chalcopyrite AgInS2 (space group I-42d), Co substituting for In, 1 in 8 by GGA-PBEsol -> maximum spin magnetic moment on a single atom 1.591 Bohr magnetons
MnBiO4 (space group I41/amd), (110) surface, 5.1 Å film by PBEsol+SOC -> maximum spin magnetic moment on a single atom 1.607 Bohr magnetons, largest orbital moment magnitude on any atom 0.041 Bohr magnetons
NiRhF₆(101̄0) (space group #148), t_film = 4.3 Å by r2SCAN+rVV10 -> maximum spin magnetic moment on a single atom 1.884 Bohr magnetons
MoI₃ (space group #59) by r2SCAN meta-GGA -> maximum spin magnetic moment on a single atom 2.196 Bohr magnetons
fergusonite GdTaO₄(010) (space group #15), t_film = 5.5 Å by r2SCAN meta-GGA -> maximum spin magnetic moment on a single atom 6.906 Bohr magnetons
Ca₂MnI₆ (space group #162), sheet, 1L nanosheet by HSEsol -> maximum spin magnetic moment on a single atom 4.712 Bohr magnetons
CaV₃O₈(110) (space group #12), t_film = 4.7 Å by GGA-PBEsol -> maximum spin magnetic moment on a single atom 0.719 Bohr magnetons
MoInO₄(001) (space group #14), t_film = 3.6 Å by HSEsol (remark: doubtful: differences from other cells or methods may come from unequal k-meshes, smearings or other settings) -> maximum spin magnetic moment on a single atom 0.507 Bohr magnetons